{"formula": "trigonal Te", "sg": "P3121", "case": "(0001) surface, 15.9 Å film", "xc": "SevenNet-l3i5 (machine-learned potential)", "surface formation energy [J/m^2]": 0.22}
{"formula": "Fe6SiGe2", "sg": "P-62m", "xc": "SevenNet-0 (machine-learned potential)", "atomic volume [Å^3/atom]": 12.4}
{"formula": "Ca4IrZn", "sg": "C2/c", "xc": "DFT-PBEsol", "lattice constant a [Å]": 9.100, "b [Å]": 13.45, "unit-cell edge length c [Å]": 6.218, "D_calc [g/cm3]": 4.137, "⟨dNN⟩ [Å]": 2.950, "lattice angle β of the conventional cell [degrees]": 118.2}
{"formula": "Ga2Al2PSb3", "sg": "Pmm2", "xc": "DFT-HSE06", "remark": "doubtful", "hole conductivity effective mass (directional harmonic mean) [m_e]": 0.305}
{"formula": "wurtzite zinc sulfide", "sg": "P6_3mc", "case": "Ta_Zn, 1 in every 18 substituted", "xc": "r2SCAN+rVV10", "remark": "doubtful: the moment doesn't fit the electron count, so bands are partly filled on this k-mesh", "total spin moment ms of the cell [μB]": 2.751, "largest local magnetic moment (spin contribution) [μB]": 1.325}
{"formula": "inverse Heusler Mn2CoSb(110) surface", "case": "4.2 Å slab", "xc": "PET-OMat-S (machine-learned potential)", "surface formation energy [J/m^2]": 1.05}
{"formula": "Bi2P2TeS", "sg": "Pmn2_1", "xc": "BEEF-vdW", "remark": "doubtful: it includes the strain energy of another functional's geometry", "E_mix (ref. BiPTe and BiPS, both Pnma) [meV per atom]": 16.38}
{"formula": "Nb2Ru3In(110) surface", "sg": "P4/mmm", "case": "9.0 Å slab", "xc": "DFT-r2SCAN", "surface formation energy [J/m^2]": 1.80}
{"formula": "Cd3ZnS2Te2", "sg": "Pmm2", "case": "neutral V_S (next to 4 Cd), periodic cell with 32 atoms", "xc": "DFT-HSE06", "computed largest eigenvalue gap in the neighborhood of the Fermi level [eV]": 1.866, "computed E_LUMO − E_HOMO [eV]": 1.866}
{"formula": "Cs3K2AuAs2", "sg": "R-3m", "xc": "r2SCAN+SOC", "remark": "doubtful: it includes the strain energy of another functional's geometry", "formation energy from the elements [eV per atom]": -0.56}
{"formula": "LaRuSn", "sg": "C2/m", "xc": "BEEF-vdW", "remark": "doubtful: it includes the strain energy of another functional's geometry", "formation energy from the elements [eV per atom]": -0.54}
{"formula": "ZrTi2WN2", "sg": "Amm2", "case": "(010) surface, 3.5 Å film", "xc": "MS0", "electron work function [eV]": 3.58}
{"formula": "Co3Si", "sg": "Pm-3m", "case": "neutral V_Co, periodic cell with 32 atoms", "xc": "DFT-r2SCAN", "mean radial shift ⟨Δr⟩ of the defect's first neighbours (negative if inward) [Å]": -0.048, "maximum host-atom displacement Δr_max [Å]": 0.091}
{"formula": "chalcopyrite ZnSnAs2", "sg": "I-42d", "case": "Cu substituting for Zn, 1 in 8", "xc": "DFT-PBEsol", "substitution energy [eV]": 0.72}
{"formula": "KHSe3(001) surface", "sg": "P-1", "case": "12.6 Å slab", "xc": "DFT-PBEsol", "conduction band minimum below the vacuum level [eV]": 3.87}
{"formula": "AuCuSn3", "sg": "P-1", "xc": "DFT-HSE06", "remark": "doubtful: it includes the strain energy of another functional's geometry", "formation energy from the elements [eV per atom]": 0.02}
{"formula": "LaAgGa2", "sg": "Cmcm", "xc": "PET-OMat-S (machine-learned potential)", "atomic volume [Å^3/atom]": 21.8}
{"formula": "TiTe2 (titanium ditelluride)", "sg": "R-3m", "case": "neutral V_Ti, periodic cell with 36 atoms", "xc": "r2SCAN+D3(BJ)", "DOS near EF (about ±0.4 eV) [states/eV per atom]": 0.425}
{"formula": "CaPdIn", "sg": "P31m", "case": "neutral H_i, 27-atom cell, chemical potentials of the pure elements", "xc": "MS-B86bl", "remark": "doubtful: it includes the strain energy of another functional's geometry", "formation enthalpy [eV]": 0.00}
{"formula": "MnFe2Ge", "sg": "I4/mmm", "xc": "DFT-PBEsol", "D_calc [g/cm3]": 8.982, "⟨dNN⟩ [Å]": 2.431, "average nearest-neighbor distance around Ge (CN = 8) [Å]": 2.431}
{"formula": "LaSb (lanthanum antimonide)", "sg": "P4/mmm", "case": "(110) facet, 8.8 Å slab", "xc": "DFT-r2SCAN", "remark": "doubtful", "DOS near EF (about ±0.2 eV) [states/eV per atom]": 0.422}
{"formula": "Nb4B2SnGe(11-20) surface", "sg": "P-6m2", "case": "8.2 Å slab", "xc": "PET-OMat-S (machine-learned potential)", "surface formation energy [J/m^2]": 2.27}
{"formula": "Mn2Ga5", "sg": "P4/mbm", "case": "Ti substituting for Mn, 1 in 12", "xc": "MACE-MPA-0 (machine-learned potential)", "substitution energy [eV]": -0.70}
{"formula": "TiPt2CuAl2(110) surface", "sg": "P2/m", "case": "3.8 Å slab", "xc": "DFT-r2SCAN", "remark": "doubtful", "DOS near EF (about ±0.2 eV) [states/eV per atom]": 0.691}
{"formula": "MgSiPAs(010) surface", "sg": "Cc", "case": "12.4 Å slab", "xc": "mTASK", "conduction band minimum below the vacuum level [eV]": 3.76}
{"formula": "La2GaSi3", "sg": "Fmmm", "xc": "DFT-r2SCAN", "lattice constant a [Å]": 8.283, "b [Å]": 8.892, "unit-cell edge length c [Å]": 14.40}
{"formula": "HNiOF", "sg": "R3m", "case": "neutral V_H, periodic cell with 28 atoms", "xc": "DFT-PBEsol", "total spin moment ms of the cell [μB]": 13, "largest local magnetic moment (spin contribution) [μB]": 1.587}
{"formula": "La2Rh2Au", "sg": "P2/m", "xc": "DFT-PBEsol", "K0 [GPa]": 91}
{"formula": "FeCu4S4", "sg": "I-42m", "xc": "MACE-MPA-0 (machine-learned potential)", "G_Hill [GPa]": 36.27, "Young's modulus (Voigt–Reuss–Hill average) [GPa]": 91.76, "elastic stiffness c11 [GPa]": 100.7, "elastic stiffness c12 [GPa]": 47.15, "elastic stiffness c13 [GPa]": 48.65, "elastic stiffness c33 [GPa]": 94.92}
{"formula": "RhAg7", "sg": "Fm-3m", "xc": "rev-vdW-DF2", "DOS near EF (about ±0.4 eV) [states/eV per atom]": 0.453}
{"formula": "Co3SiGe2", "sg": "P-3m1", "xc": "DFT-r2SCAN", "K0 [GPa]": 193}
{"formula": "CaRh3Sn2", "sg": "P6mm", "case": "neutral Sn-on-Rh antisite, 36-atom cell", "xc": "DFT-r2SCAN", "mean radial shift ⟨Δr⟩ of the defect's first neighbours (negative if inward) [Å]": 0.078, "maximum host-atom displacement Δr_max [Å]": 0.464}